Calculated properties

[ωB97M-V//r²SCAN+rVV10] α-cristobalite SiO2(101) with 4.9 single silanols per nm², reaction Ga-O-H* + Hf(NMe2)4 → Ga-O-Hf(NMe2)3* + HNMe2 (next cycle's ligand exchange; following O-H* + GaMe3 → O-GaMe2* + CH4 and then O-GaMe2* + H2O → O-GaMe(OH)* + CH4 and then O-GaMe(OH)* + H2O → O-Ga(OH)2* + CH4; the grafted Ga is bonded to one O and one OH of the surface), 1.63 nm² cell (remark: r2SCAN+rVV10 missed its lab check on barriers; a barrierless path may exist; a lower path may exist; other bonds change too): energy barrier measured from the start of the path = 0.55 eV, saddle-point energy relative to the separated reactants = -1.61 eV, energy barrier of the reverse surface reaction, from adsorbed products = 1.46 eV, overall energy barrier including desorption (largest rise from any state to a later one) = 1.76 eV
[ωB97M-V//r²SCAN+rVV10] bare monoclinic HfO2(-111), reaction SiMe3Cl → SiMe3* + Cl* (dissociative adsorption), 1.31 nm² cell (remark: r2SCAN+rVV10 missed its lab check on barriers; a lower path may exist): activation energy with respect to the adsorbed reactant = 0.40 eV, saddle-point energy relative to the separated reactants = -0.51 eV, reverse barrier = 1.86 eV, energetic span of the reaction path (largest rise from any state to a later one) = 0.40 eV
[RPBE//r²SCAN+rVV10] adsorbate-free Si(001)-2×1 with SB steps in the rebonded configuration, reaction SiH3Cl(g) → SiH2Cl* + H* (dissociative adsorption) at two neighbouring rebonded atoms at a step's foot (bare Si and bare Si), A = 4.73 nm² per surface cell (remark: r2SCAN+rVV10 missed its lab check on barriers; the steps were kept buckled, though a level form with spins is lower in some methods): activation energy with respect to the adsorbed reactant = 0.13 eV, saddle-point energy relative to the separated reactants = 0.22 eV, energetic span of the reaction path (largest rise from any state to a later one) = 0.22 eV
[r²SCAN+rVV10] hydrogen-terminated Si(001)-2×1 surface with one germanium atom on the nearest equivalent top-layer site that is not bonded to the reacting site, reaction H* + H* → H2(g) (recombinative desorption) at neighbouring atoms of two dimers in one row (Si-H and Si-H), A = 2.36 nm² per surface cell (remark: this method missed its lab check on barriers): activation energy barrier (Ea) = 2.33 eV, energy barrier of the reverse surface reaction, from adsorbed products = 0.07 eV, overall energy barrier including desorption (largest rise from any state to a later one) = 2.33 eV
[HSE06-D3(BJ)//r²SCAN+rVV10] AlN(0001), with NH2 on three in four of the top Al atoms and NH3 on the rest, carrying the product of N-H* + Mo(NtBu)2(NMe2)2 → N-Mo(NtBu)2(NMe2)* + HNMe2, reaction Mo(NtBu)2(NMe2)* + H2 → MoH(NtBu)(NHtBu)(NMe2)*, A = 1.00 nm² per cell (remark: not checked against measurements; the polar slab has an unscreened field; the precursor's own reaction is doubtful): energy barrier with respect to the adsorbed state = 1.89 eV, ETS − E(separated reactants) = 1.78 eV, E(adsorbed products) − E(separated reactants) = 0.57 eV
[rev-vdW-DF2//r²SCAN+rVV10] NH₂/NH-terminated amorphous Si₃N₄ (4.3 NH₂/nm², 4.3 NH/nm²), reaction N-H* + Ru(PhEt)(Et-chd) → N-Ru(Et-chd)(PhEt·H)* (Ru(PhEt)(Et-chd) = (1-ethyl-1,4-cyclohexadiene)(ethylbenzene)ruthenium) at a full inhibitor layer of acetylacetone (enol) (bound by Hacac + NH2* → C5H7O2* + NH3; 3.4 per nm²), A = 1.16 nm² per cell (remark: not checked against measurements; crowded by its periodic images; from a constrained structure, not a true saddle; its edge-sharing tetrahedra may be unusually reactive; one patch of a glass that a learned potential made; the slab has a lower form): energy barrier with respect to the adsorbed state = 8.25 eV
[r²SCAN+rVV10] hydroxylated monoclinic ZrO2(001), with 7.5 bridging OH per nm², reaction O-H* + AlMe2(OiPr) → O-AlMe(OiPr)* + CH4 (first ligand exchange), 1.07 nm² cell (remark: this method missed its lab check on barriers): activation energy with respect to the adsorbed reactant = 0.72 eV, saddle-point energy relative to the separated reactants = -2.00 eV, energy barrier of the reverse surface reaction, from adsorbed products = 0.91 eV
[ωB97M-V//r²SCAN+rVV10] Cl-terminated Si(001)-(2×1) with one subsurface C atom directly below the reaction site, reaction H2(g) + Cl* → H* + HCl(g) (exchange with a surface group; the two bonds swap partners) at a surface Si atom, A = 2.36 nm² per surface cell (remark: not checked against measurements): activation energy with respect to the adsorbed reactant = 2.04 eV, saddle-point energy relative to the separated reactants = 2.00 eV, energy barrier of the reverse surface reaction, from adsorbed products = 1.45 eV